Calculated properties

According to DFT (r2SCAN), Sc on Si's site next to Si on C's site in 4H-SiC (P63mc) (4H polytype, charge +3, Cs symmetry, atom: the defect's Si, with 4 C, 1 Sc and 3 Si as neighbours) has a single-atom spring constant k_max along the stiffest direction with all other atoms clamped of 33.3 eV/Å², an intermediate principal value of the onsite force-constant tensor Φii (all other atoms clamped) of 29.2 eV/Å² and an on-site force constant along the softest direction (all other atoms fixed) of 23.6 eV/Å².
According to DFT (r2SCAN), Al on Zr's site next to Si on Zr's site in monoclinic ZrO2 (P21/c) (charge -1, C1 symmetry, atom: the defect's Si, with 4 O as neighbours) has a single-atom spring constant k_max along the stiffest direction with all other atoms clamped of 45.5 eV/Å², an intermediate principal value of the onsite force-constant tensor Φii (all other atoms clamped) of 40.9 eV/Å² and an on-site force constant along the softest direction (all other atoms fixed) of 29.0 eV/Å².
According to DFT (r2SCAN), the complex formed by Al-site Si and an Al vacancy in aluminum arsenide (charge -2, Cs symmetry, atom: the defect's Si, with 4 As as neighbours) has a single-atom spring constant k_max along the stiffest direction with all other atoms clamped of 13.1 eV/Å², an intermediate principal value of the onsite force-constant tensor Φii (all other atoms clamped) of 10.8 eV/Å² and an on-site force constant along the softest direction (all other atoms fixed) of 10.7 eV/Å².
According to DFT (r2SCAN), the complex formed by Hf-site Ti and a H interstitial defect in ordered Hf0.5Zr0.5O2 (#7) (polar orthorhombic phase, Hf and Zr in alternate (001) planes, charge 0, C1 symmetry, atom: the defect's H, with 1 O, 1 Ti and 1 Zr as neighbours) has a single-atom spring constant k_max along the stiffest direction with all other atoms clamped of 45.8 eV/Å², an intermediate principal value of the onsite force-constant tensor Φii (all other atoms clamped) of 2.83 eV/Å², an on-site force constant along the softest direction (all other atoms fixed) of 2.08 eV/Å² and an EZP(H) − EZP(D) in the harmonic approximation of 91 meV.
According to DFT (r2SCAN), the complex formed by La-site Al and O-site F in hexagonal lanthanum oxide (charge +1, at a 6-fold site of O, Cs symmetry, atom: the defect's Al, with 4 O as neighbours) has a single-atom spring constant k_max along the stiffest direction with all other atoms clamped of 25.3 eV/Å², an intermediate principal value of the onsite force-constant tensor Φii (all other atoms clamped) of 25.0 eV/Å² and an on-site force constant along the softest direction (all other atoms fixed) of 20.4 eV/Å².
At the DFT (r2SCAN) level, the complex formed by Ga-site Si and Ga-site Si in gallium phosphide (charge +1, C2v symmetry, atom: the other of the defect's two Si, with 4 P as neighbours) (remark: a nearby empty level may soften the modes too much) shows a single-atom spring constant k_max along the stiffest direction with all other atoms clamped of 13.2 eV/Å², an intermediate principal value of the onsite force-constant tensor Φii (all other atoms clamped) of 12.6 eV/Å² and an on-site force constant along the softest direction (all other atoms fixed) of 9.36 eV/Å².
According to DFT (r2SCAN), the complex formed by Ga-site Mg and a F interstitial defect in gallium nitride (charge 0, Cs symmetry, atom: the defect's F, with 1 N and 1 Mg as neighbours) has a single-atom spring constant k_max along the stiffest direction with all other atoms clamped of 30.0 eV/Å², an intermediate principal value of the onsite force-constant tensor Φii (all other atoms clamped) of 3.78 eV/Å² and an on-site force constant along the softest direction (all other atoms fixed) of 0.98 eV/Å².
According to DFT (r2SCAN), the complex formed by O-site N and a H interstitial defect in argutite (germanium dioxide) (charge +1, Cs symmetry, atom: the defect's H, with 1 O as neighbours) has a single-atom spring constant k_max along the stiffest direction with all other atoms clamped of 38.1 eV/Å², an intermediate principal value of the onsite force-constant tensor Φii (all other atoms clamped) of 5.88 eV/Å², an on-site force constant along the softest direction (all other atoms fixed) of 2.93 eV/Å² and an EZP(H) − EZP(D) in the harmonic approximation of 95 meV.
At the DFT (r2SCAN) level, the complex formed by N-site C and Si-site P in sinoite (disilicon dinitride oxide) (charge +1, C1 symmetry, atom: the defect's P, with 1 O, 2 N and 1 C as neighbours) shows a single-atom spring constant k_max along the stiffest direction with all other atoms clamped of 51.9 eV/Å², an intermediate principal value of the onsite force-constant tensor Φii (all other atoms clamped) of 46.5 eV/Å² and an on-site force constant along the softest direction (all other atoms fixed) of 45.3 eV/Å².
According to DFT (r2SCAN), the complex formed by B-site C and N-site O in hexagonal boron nitride (at the measured lattice, charge 0, Cs symmetry, atom: the defect's C, with 2 N as neighbours) has a single-atom spring constant k_max along the stiffest direction with all other atoms clamped of 35.3 eV/Å², an intermediate principal value of the onsite force-constant tensor Φii (all other atoms clamped) of 32.1 eV/Å² and an on-site force constant along the softest direction (all other atoms fixed) of 14.6 eV/Å².
According to DFT (r2SCAN), the complex formed by a B substitutional and a N substitutional in diamond (carbon) (charge -1, Cs symmetry, atom: the defect's N, with 2 C and 1 B as neighbours) has a single-atom spring constant k_max along the stiffest direction with all other atoms clamped of 47.4 eV/Å², an intermediate principal value of the onsite force-constant tensor Φii (all other atoms clamped) of 46.1 eV/Å² and an on-site force constant along the softest direction (all other atoms fixed) of 27.8 eV/Å².
At the DFT (r2SCAN) level, the complex formed by N-site C and Al-site Si in aluminum nitride (charge 0, Cs symmetry, atom: the defect's C, with 1 Si and 3 Al as neighbours) shows a single-atom spring constant k_max along the stiffest direction with all other atoms clamped of 32.3 eV/Å², an intermediate principal value of the onsite force-constant tensor Φii (all other atoms clamped) of 23.5 eV/Å² and an on-site force constant along the softest direction (all other atoms fixed) of 21.9 eV/Å².
According to DFT (r2SCAN), the complex formed by Hf-site Si and a native O interstitial in hafnium oxide (#29) (charge 0, C1 symmetry, atom: the defect's O, with 1 O, 1 Si and 1 Hf as neighbours) (remark: the structure may be metastable in r2SCAN) has a single-atom spring constant k_max along the stiffest direction with all other atoms clamped of 38.3 eV/Å², an intermediate principal value of the onsite force-constant tensor Φii (all other atoms clamped) of 17.7 eV/Å² and an on-site force constant along the softest direction (all other atoms fixed) of 4.50 eV/Å².
According to DFT (r2SCAN), O-site P in low quartz (silica) (charge +1, C1 symmetry, atom: the defect's P, with 2 Si as neighbours) (remark: the ground state's spin is unsure) has a single-atom spring constant k_max along the stiffest direction with all other atoms clamped of 21.0 eV/Å², an intermediate principal value of the onsite force-constant tensor Φii (all other atoms clamped) of 9.13 eV/Å² and an on-site force constant along the softest direction (all other atoms fixed) of 2.29 eV/Å².